CsCeS2Cl [P21/m] | HSE06 | calculated smallest valence-to-conduction band separation at the same k-point 2.48 eV | calculated band gap in the presence of spin-orbit coupling 2.23 eV
monoclinic C8H13N2O5P [Pc, No. 7] | HSE06 | calculated smallest valence-to-conduction band separation at the same k-point 4.76 eV | calculated band gap in the presence of spin-orbit coupling 4.41 eV
monoclinic Ba3GeSe4 [Pm, No. 6] | HSE06 | calculated smallest valence-to-conduction band separation at the same k-point 1.59 eV | calculated band gap in the presence of spin-orbit coupling 1.39 eV | calculated smallest direct gap including spin–orbit coupling (SOC) 1.48 eV
NaZnAlF6 [P-31c] | r2SCAN | calculated smallest valence-to-conduction band separation at the same k-point 6.47 eV
orthorhombic Ca3P4 [Fdd2, No. 43] | HSE06 | calculated smallest valence-to-conduction band separation at the same k-point 1.73 eV | calculated band gap in the presence of spin-orbit coupling 1.47 eV
orthorhombic Na2CaMgBi2 [Pmc21, No. 26] | HSE06 | calculated smallest valence-to-conduction band separation at the same k-point 0.57 eV | calculated band gap in the presence of spin-orbit coupling 0.05 eV | calculated smallest direct gap including spin–orbit coupling (SOC) 0.05 eV
monoclinic SnSiSe3 [P21/c, No. 14] | HSE06 | calculated smallest valence-to-conduction band separation at the same k-point 2.23 eV | calculated band gap in the presence of spin-orbit coupling 2.17 eV | calculated smallest direct gap including spin–orbit coupling (SOC) 2.18 eV
Rb5Nb2S4Cl9 [Immm] | r2SCAN+rVV10 | calculated smallest valence-to-conduction band separation at the same k-point 1.81 eV
beta-Ca2SiO4 [P21/c] | HSE06 | calculated smallest valence-to-conduction band separation at the same k-point 6.65 eV | calculated band gap in the presence of spin-orbit coupling 6.65 eV
orthorhombic Sr3BCNCl2 [Pnma, No. 62] | HSE06 | calculated smallest valence-to-conduction band separation at the same k-point 2.75 eV | calculated band gap in the presence of spin-orbit coupling 2.75 eV
monoclinic Li2SrUTe4 [P2/m, No. 10] | HSE06 | calculated smallest valence-to-conduction band separation at the same k-point 1.73 eV
Hf2Fe2CoIrAl2 [P-4m2] | r2SCAN | calculated smallest valence-to-conduction band separation at the same k-point 0.25 eV | calculated band gap in the presence of spin-orbit coupling 0.15 eV
monoclinic In2RuI8 [C2/m, No. 12] | HSE06 | calculated smallest valence-to-conduction band separation at the same k-point 2.05 eV | calculated band gap in the presence of spin-orbit coupling 1.96 eV | calculated smallest direct gap including spin–orbit coupling (SOC) 2.03 eV
tetragonal Rb2GeBr4 [I4/mmm, No. 139] | HSE06 | calculated smallest valence-to-conduction band separation at the same k-point 1.55 eV | calculated band gap in the presence of spin-orbit coupling 1.48 eV
monoclinic KPbB5O9 [P21/c, No. 14] | HSE06 | calculated smallest valence-to-conduction band separation at the same k-point 6.01 eV | calculated band gap in the presence of spin-orbit coupling 5.42 eV | calculated smallest direct gap including spin–orbit coupling (SOC) 5.42 eV
CsMnPO4 [Pna21] | HSE06 | calculated smallest valence-to-conduction band separation at the same k-point 4.97 eV
monoclinic AuGeP [C2, No. 5] | HSE06 | calculated smallest valence-to-conduction band separation at the same k-point 1.15 eV | calculated band gap in the presence of spin-orbit coupling 0.59 eV | calculated smallest direct gap including spin–orbit coupling (SOC) 1.04 eV
trigonal NiVBr6 [P-31m, No. 162] | r2SCAN+U+rVV10 | calculated smallest valence-to-conduction band separation at the same k-point 0.81 eV
triclinic C7H6BFO3 [P-1, No. 2] | HSE06 | calculated smallest valence-to-conduction band separation at the same k-point 3.89 eV | calculated band gap in the presence of spin-orbit coupling 3.85 eV
CaSc2HfS6 [R3] | HSE06 | calculated smallest valence-to-conduction band separation at the same k-point 2.87 eV | calculated band gap in the presence of spin-orbit coupling 2.83 eV | calculated smallest direct gap including spin–orbit coupling (SOC) 2.85 eV
rhombohedral K3Na3MnCl8 [R-3m, No. 166] | HSE06 | calculated smallest valence-to-conduction band separation at the same k-point 5.28 eV
alpha-C2H2O4 | r2SCAN+rVV10 | calculated smallest valence-to-conduction band separation at the same k-point 3.62 eV
tetragonal AlCrIrO6 [P42nm, No. 102] | HSE06 | calculated smallest valence-to-conduction band separation at the same k-point 0.80 eV
tetragonal SrSbSe2F [P4/nmm, No. 129] | HSE06 | calculated smallest valence-to-conduction band separation at the same k-point 0.14 eV | calculated band gap in the presence of spin-orbit coupling 0.00 eV
monoclinic YInTe2 [P2/m, No. 10] | HSE06 | calculated smallest valence-to-conduction band separation at the same k-point 1.42 eV | calculated band gap in the presence of spin-orbit coupling 0.95 eV | calculated smallest direct gap including spin–orbit coupling (SOC) 1.30 eV
Cs2RbPbBr5 [Immm] | HSE06 | calculated smallest valence-to-conduction band separation at the same k-point 3.46 eV | calculated band gap in the presence of spin-orbit coupling 2.75 eV | calculated smallest direct gap including spin–orbit coupling (SOC) 2.85 eV
Rb2YbBr4 [I4/mmm] | HSE06 | calculated smallest valence-to-conduction band separation at the same k-point 2.66 eV | calculated band gap in the presence of spin-orbit coupling 2.04 eV | calculated smallest direct gap including spin–orbit coupling (SOC) 2.04 eV
PrEuCuS3 [Pnma] | HSE06 (remark: 4f levels left out) | calculated smallest valence-to-conduction band separation at the same k-point 1.18 eV
monoclinic K3Tm2BiTe6 [C2/m, No. 12] | r2SCAN+rVV10 (remark: 4f levels left out) | calculated smallest valence-to-conduction band separation at the same k-point 2.64 eV
Ag2HgSCl2 [Cmc21] | HSE06 | calculated smallest valence-to-conduction band separation at the same k-point 2.94 eV | calculated band gap in the presence of spin-orbit coupling 2.48 eV | calculated smallest direct gap including spin–orbit coupling (SOC) 2.93 eV
triclinic Pd2OF2 [P1, No. 1] | HSE06 | calculated smallest valence-to-conduction band separation at the same k-point 1.50 eV | calculated band gap in the presence of spin-orbit coupling 1.28 eV | calculated smallest direct gap including spin–orbit coupling (SOC) 1.48 eV
tetragonal K2CaZr(C2O4)4·8H2O [I-4, No. 82] | HSE06 | calculated smallest valence-to-conduction band separation at the same k-point 4.93 eV | calculated band gap in the presence of spin-orbit coupling 4.91 eV